formula & space group & case & method & volume per atom [Å³/atom] \\
\hline
scandium niobate (ScNbO$_{4}$) & P$\bar{4}$m2 & external pressure of 8 GPa & PET-OMat-S+D3(BJ) (machine-learned potential) & 10.3 \\
BaCd$_{2}$Sb$_{2}$ & P$\bar{3}$m1 & - & PBEsol & 31.4 \\